{"compound": "HfMoAs4", "space_group": "Cm, no. 8", "method": "DFT-r2SCAN", "rigidity modulus [GPa]": 90.6, "Young's modulus [GPa]": 220, "Poisson's ratio": 0.21, "calculated density [g/cm3]": 8.66, "bulk modulus of elasticity [GPa]": 127, "universal elastic anisotropy (A_U)": 0.30}
{"compound": "V5GeSi2", "space_group": "I4/mcm, no. 140", "method": "DFT-r2SCAN", "rigidity modulus [GPa]": 127, "Young's modulus [GPa]": 313, "Poisson's ratio": 0.23, "calculated density [g/cm3]": 6.01, "bulk modulus of elasticity [GPa]": 196, "universal elastic anisotropy (A_U)": 0.07}